Simulation summary

At the DFT (PBEsol) level, wurtzite GaN alloyed with Sc at 16.7% of the cation sites ((0001) film at +3% biaxial strain, one quasi-random Ga40Sc8N48 cell, lowest unconstrained path found for polarization reversal in 48 formula units) (remark: not checked against measurements) shows an activation barrier for ferroelectric switching of 80.2 meV per formula unit.

According to r2SCAN+rVV10, polar orthorhombic Hf0.5Zr0.5O2 (space group 29) with a cation-site Si fraction of 6.25% ((001) film at -2% biaxial strain, one quasi-random Hf15Zr15Si2O64 cell, uniform polarization reversal through the tetragonal structure) (remark: not checked against measurements) has an activation barrier for ferroelectric switching of 37.9 meV per formula unit, an energy of the switched state relative to the initial state, with the dopant sites unchanged of 4.1 meV per formula unit and a Ps = ΔP/2 along the c axis of 50.1 μC/cm².

According to DFT (r2SCAN), polar Pca2₁ ZrO2 with cation-site Ga and anion-site F fractions of 12.5% and 6.25% respectively (stress-free, one quasi-random Zr28Ga4O60F4 cell, lowest unconstrained path found for polarization reversal in 32 formula units) (remark: not checked against measurements; its saddle is one of uniform reversal) has an activation barrier for ferroelectric switching of 36.9 meV per formula unit.

According to DFT (r2SCAN), AlN (wurtzite), Ca content 25% and Si content 25% of cation sites (stress-free, one quasi-random Al24Ca12Si12N48 cell, lowest unconstrained path found for polarization reversal in 48 formula units) (remark: not checked against measurements; the path passes a structure below both polar states) has an activation barrier for ferroelectric switching of 25.2 meV per formula unit.

According to r2SCAN+rVV10, polar orthorhombic Hf0.5Zr0.5O2 (space group 29) with a cation-site Te fraction of 12.5% (stress-free, one quasi-random Hf14Zr14Te4O64 cell, uniform polarization reversal with oxygen crossing the cation planes, through Pbcm) (remark: not checked against measurements) has an activation barrier for ferroelectric switching of 168.8 meV per formula unit, an energy of the switched state relative to the initial state, with the dopant sites unchanged of -0.4 meV per formula unit and a Ps = ΔP/2 along the c axis of 75.0 μC/cm².

At the DFT (LDA) level, wurtzite AlN alloyed with Lu at 33.3% of the cation sites ((0001) film at -1% biaxial strain, one quasi-random Al32Lu16N48 cell, uniform polarization reversal through the layered hexagonal structure) (remark: not checked against measurements) shows an activation barrier for ferroelectric switching of 353.4 meV per formula unit, an energy of the switched state relative to the initial state, with the dopant sites unchanged of 2.1 meV per formula unit and a Ps = ΔP/2 along the c axis of 115.8 μC/cm².

According to HSE06 on r2SCAN+rVV10 geometries, polar orthorhombic (Pca21) HfO2 ((001) film at +3% biaxial strain, uniform polarization reversal with the polar and spacer layers swapping roles) (remark: not checked against measurements; may be too low, as this method's own top may lie elsewhere) has an activation barrier for ferroelectric switching of 24.3 meV per formula unit.

According to r2SCAN+rVV10, wurtzite Al0.75Sc0.25N with Ga on 8.33% of the cation sites (stress-free, one quasi-random Al32Sc12Ga4N48 cell, uniform polarization reversal through the layered hexagonal structure) (remark: not checked against measurements) has an activation barrier for ferroelectric switching of 139.5 meV per formula unit and an energy of the switched state relative to the initial state, with the dopant sites unchanged of 5.3 meV per formula unit.

According to DFT (LDA), Hf0.5Zr0.5O2 (polar orthorhombic Pca2₁) doped with Y on 6.25% of the cation sublattice and charge-balanced by vacancies on 1.56% of O sites (stress-free, one quasi-random Hf15Zr15Y2O63 cell, lowest unconstrained path found for polarization reversal in 32 formula units) (remark: not checked against measurements) has an activation barrier for ferroelectric switching of 33.9 meV per formula unit.

According to DFT (LDA), polar Pca2₁ HfO2 with cation-site Y and anion-site F fractions of 6.25% and 3.12% respectively (stress-free, one quasi-random Hf30Y2O62F2 cell, uniform polarization reversal through the tetragonal structure) (remark: not checked against measurements; the tetragonal structure is distorted) has an activation barrier for ferroelectric switching of 73.0 meV per formula unit, an energy of the switched state relative to the initial state, with the dopant sites unchanged of 11.3 meV per formula unit and a Ps = ΔP/2 along the c axis of 52.8 μC/cm².

At the HSE06 on r2SCAN+rVV10 geometries level, wurtzite Al0.67Sc0.33N with Ca on 4.17% of the cation sites and O on 4.17% of the anion sites (stress-free, one quasi-random Al30Sc16Ca2N46O2 cell, uniform polarization reversal through the layered hexagonal structure) (remark: not checked against measurements) shows an activation barrier for ferroelectric switching of 90.6 meV per formula unit.

According to DFT (PBEsol), ZrO2 (polar orthorhombic Pca2₁) doped with B on 12.5% of the cation sublattice and charge-balanced by vacancies on 3.12% of O sites (stress-free, one quasi-random Zr28B4O62 cell, uniform polarization reversal with oxygen crossing the cation planes, through Pbcm) (remark: not checked against measurements; the polar phase is strongly distorted) has an activation barrier for ferroelectric switching of 213.5 meV per formula unit, an energy of the switched state relative to the initial state, with the dopant sites unchanged of -3.9 meV per formula unit and a Ps = ΔP/2 along the c axis of 80.0 μC/cm².